Simulation summary

wet-etch step in which aqueous F⁻ breaks the Ge-O bond of Ge(OH)3-OSiH3 (cluster model for SiGe oxide), 6 further explicit waters, etchant at 1 mol/L, associative path
functional: ωB97M-V/SMD//B3LYP-D4
remark: this method missed its lab check; the change with temperature is unreliable
activation free energy at 80 °C (largest rise from the reactants or any earlier minimum): 61.9 kJ/mol
log10 of the per-bond transition state theory rate in s⁻¹ at 80 °C in 1 M etchant: 3.7

aqueous NbO(OH)2-ONbO(OH)2 + H2O2 reaction (Nb–O cleaved, etchant O–O bond preserved, Nb2O5 cluster model), 3 further explicit waters, etchant at 1 mol/L, a path on which the metal first binds the new group
functional: ωB97M-V/SMD//B3LYP-D4
remark: this method missed its lab check; the change with temperature is unreliable; another path, with a much lower barrier, may be taken instead; rough, as its top isn't a saddle; the metal has fewer neighbors than in many solids, so may react far more easily than its film; the metal may hold too few waters; ωB97M-V's barriers on metals are below measured ones; forms with a further bridge, which can be much lower, were left out
activation free energy at 80 °C (largest rise from the reactants or any earlier minimum): 36.5 kJ/mol
log10 of the per-bond transition state theory rate in s⁻¹ at 80 °C in 1 M etchant: 7.5

scission of the Si-O bond of Si(CH2CH2CF3)(CH3)2-OSiH3 by water in aqueous medium, with Si(CH2CH2CF3)(CH3)2-OSiH3 a cluster model of a silylated oxide or low-k film, 3 further explicit waters, in pure water, associative path
functional: ωB97M-V/SMD//B3LYP-D4
remark: this method missed its lab check; the change with temperature is unreliable
activation free energy at 80 °C (largest rise from the reactants or any earlier minimum): 156.3 kJ/mol
per-bond log10 TST rate (rate in s⁻¹) in water alone at T = 80 °C: -10.2
activation free energy at 160 °C (largest rise from the reactants or any earlier minimum): 171.1 kJ/mol
per-bond log10 TST rate (rate in s⁻¹) in water alone at T = 160 °C: -7.7

Ge–Ge scission by HF in aqueous media (germanium modeled as the Ge(GeH3)(OH)2–GeH3 cluster), no further explicit waters, etchant at 1 mol/L, direct path with no adduct
functional: ωB97M-V/SMD//B3LYP-D4
remark: this method missed its lab check; the change with temperature is unreliable; ωB97M-V's barriers for Ge and SiGe are far above those from measured etch rates
activation free energy at 80 °C (largest rise from the reactants or any earlier minimum): 182.0 kJ/mol
log10 of the per-bond transition state theory rate in s⁻¹ at 80 °C in 1 M etchant: -14.1

the aqueous cleavage of the Ga-O bond of Ga(OH)2(H2O)-OSn(OH)3 (a cluster model of an oxide of In, Ga, Zn or Sn, such as IGZO or ITO) by water, 3 further explicit waters, in pure water, hydrolysis
functional: ωB97M-V/SMD//B3LYP-D4
remark: this method missed its lab check; the change with temperature is unreliable; the metal has fewer neighbors than in many solids, so may react far more easily than its film; the metal may hold too few waters; ωB97M-V's barriers on metals are below measured ones; forms with a further bridge, which can be much lower, were left out
activation free energy at 80 °C (largest rise from the reactants or any earlier minimum): 33.2 kJ/mol
per-bond log10 TST rate (rate in s⁻¹) in water alone at T = 80 °C: 8.0
activation free energy at 160 °C (largest rise from the reactants or any earlier minimum): 33.0 kJ/mol
per-bond log10 TST rate (rate in s⁻¹) in water alone at T = 160 °C: 9.0

aqueous cleavage of the Si-O bond of Si(CH3)2-O in the ring Si(CH3)2O(SiH2O) (a cluster model of a low-k organosilicate) by water (helped by H3PO4), 3 further explicit waters, etchant at 1 mol/L, associative path
functional: ωB97M-V/SMD//B3LYP-D4
remark: this method missed its lab check; the change with temperature is unreliable
activation free energy at 80 °C (largest rise from the reactants or any earlier minimum): 57.9 kJ/mol
log10 of the per-bond transition state theory rate in s⁻¹ at 80 °C in 1 M etchant: 4.3
activation free energy at 160 °C (largest rise from the reactants or any earlier minimum): 74.1 kJ/mol
log10 of the per-bond transition state theory rate in s⁻¹ at 160 °C in 1 M etchant: 4.0

aqueous cleavage of the Ge-O bond of GeH(GeH3)2-OH (a cluster model of germanium) by acid hydrolysis with H3O⁺, 3 further explicit waters, etchant at 1 mol/L, associative path
functional: ωB97M-V/SMD//B3LYP-D4
remark: this method missed its lab check; the change with temperature is unreliable; rough, as its top isn't a saddle
activation free energy at 80 °C (largest rise from the reactants or any earlier minimum): 35.1 kJ/mol
log10 of the per-bond transition state theory rate in s⁻¹ at 80 °C in 1 M etchant: 7.7
activation free energy at 160 °C (largest rise from the reactants or any earlier minimum): 49.2 kJ/mol
log10 of the per-bond transition state theory rate in s⁻¹ at 160 °C in 1 M etchant: 7.0

aq. HO2⁻ oxidation of Ge(OH)F2-SiH3 (Ge-Si bond, cluster model for SiGe), 3 further explicit waters, etchant at 1 mol/L, multistep oxidation
functional: ωB97M-V/SMD//B3LYP-D4
remark: this method missed its lab check; the change with temperature is unreliable; ωB97M-V's barriers for Ge and SiGe are far above those from measured etch rates
largest free energy barrier at 80 °C measured from the reactants or any preceding on- or off-pathway minimum: 83.9 kJ/mol
log10 of the per-bond transition state theory rate in s⁻¹ at 80 °C in 1 M etchant: 0.5

acid hydrolysis of the Si–F bond in Si(OH)3-F by aqueous H3O⁺, 1 further explicit water, etchant at 1 mol/L, associative path
functional: ωB97M-V/SMD//B3LYP-D4
remark: this method missed its lab check; the change with temperature is unreliable; with so few waters the barrier may be far off
activation free energy at 80 °C (largest rise from the reactants or any earlier minimum): 119.3 kJ/mol
log10 of the per-bond transition state theory rate in s⁻¹ at 80 °C in 1 M etchant: -4.8
activation free energy at 160 °C (largest rise from the reactants or any earlier minimum): 131.5 kJ/mol
log10 of the per-bond transition state theory rate in s⁻¹ at 160 °C in 1 M etchant: -2.9

oxidation of the Si-Si bond of Si(OH)F-Si by H2O2 with HF in water, on an edge of a ten-atom silicon cage capped with H as on a (100) face (cluster model), 3 further explicit waters, etchant at 1 mol/L, its parts already together, multistep oxidation
functional: ωB97M-V/SMD//B3LYP-D4
remark: this method missed its lab check; the change with temperature is unreliable
activation free energy at 80 °C (largest rise from the reactants or any earlier minimum): 74.7 kJ/mol
log₁₀(k_TST/s⁻¹) per bond (80 °C, [preassociated etchant] = 1 M): 1.8

HF2⁻(aq) with NH4⁺(aq) cleaving the Si-Si bond of SiF2-Si on an edge of a ten-atom silicon cluster capped with H modelling a (100) surface, 3 further explicit waters, etchant at 1 mol/L, its parts already together, associative path
functional: ωB97M-V/SMD//B3LYP-D4
remark: this method missed its lab check; the change with temperature is unreliable
activation free energy at 80 °C (largest rise from the reactants or any earlier minimum): 58.5 kJ/mol
log₁₀(k_TST/s⁻¹) per bond (80 °C, [preassociated etchant] = 1 M): 4.2

water attack on cluster-modeled AlN (Al(OH)F(H2O)-NHAl(OH)2(H2O)) with Al-N bond rupture in aqueous solution, 3 further explicit waters, in pure water, hydrolysis
functional: ωB97M-V/SMD//B3LYP-D4
remark: this method missed its lab check; the change with temperature is unreliable; the metal has fewer neighbors than in many solids, so may react far more easily than its film; the metal may hold too few waters; ωB97M-V's barriers on metals are below measured ones; forms with a further bridge, which can be much lower, were left out
activation free energy at 80 °C (largest rise from the reactants or any earlier minimum): 54.1 kJ/mol
per-bond log10 TST rate (rate in s⁻¹) in water alone at T = 80 °C: 4.9
activation free energy at 160 °C (largest rise from the reactants or any earlier minimum): 63.7 kJ/mol
per-bond log10 TST rate (rate in s⁻¹) in water alone at T = 160 °C: 5.3

the aqueous cleavage of the Si-O bond of SiF3-OSn(OH)3 (a cluster model of a silicate of Sn) by water, 3 further explicit waters, in pure water, associative path
functional: ωB97M-V/SMD//B3LYP-D4
remark: this method missed its lab check; the change with temperature is unreliable; the metal has fewer neighbors than in many solids, so may react far more easily than its film; the metal may hold too few waters; forms with a further bridge, which can be much lower, were left out
activation free energy at 80 °C (largest rise from the reactants or any earlier minimum): 42.6 kJ/mol
per-bond log10 TST rate (rate in s⁻¹) in water alone at T = 80 °C: 6.6
activation free energy at 160 °C (largest rise from the reactants or any earlier minimum): 46.4 kJ/mol
per-bond log10 TST rate (rate in s⁻¹) in water alone at T = 160 °C: 7.4

cleavage of the Si–Br bond in the Si(SiH3)3–Br cluster model of halogen-etched silicon by OH⁻ in aqueous solution, 1 further explicit water, etchant at 1 mol/L, direct path with no adduct
functional: ωB97M-V/SMD//B3LYP-D4
remark: this method missed its lab check; the change with temperature is unreliable; rough, as its top isn't a saddle; with so few waters the barrier may be far off
activation free energy at 80 °C (largest rise from the reactants or any earlier minimum): 36.3 kJ/mol
log10 of the per-bond transition state theory rate in s⁻¹ at 80 °C in 1 M etchant: 7.5

aqueous cleavage of the Si-O bond of SiF-O at a corner of the prism Si6O9, on the edge between its two triangles, whose other corners bear H (a cluster model of SiO2) by OH⁻, 3 further explicit waters, etchant at 1 mol/L, associative path
functional: ωB97M-V/SMD//B3LYP-D4
remark: this method missed its lab check; the change with temperature is unreliable
activation free energy at 80 °C (largest rise from the reactants or any earlier minimum): 57.8 kJ/mol
log10 of the per-bond transition state theory rate in s⁻¹ at 80 °C in 1 M etchant: 4.3

cleavage of the Si–O bond of a Si(OH)2-O unit in the ring cluster Si(OH)2O(SiH2O)3 (modelling SiO2) by H2F3⁻ in aqueous solution, 3 further explicit waters, etchant at 1 mol/L, associative path
functional: ωB97M-V/SMD//B3LYP-D4
remark: this method missed its lab check; the change with temperature is unreliable
activation free energy at 80 °C (largest rise from the reactants or any earlier minimum): 51.0 kJ/mol
log10 of the per-bond transition state theory rate in s⁻¹ at 80 °C in 1 M etchant: 5.3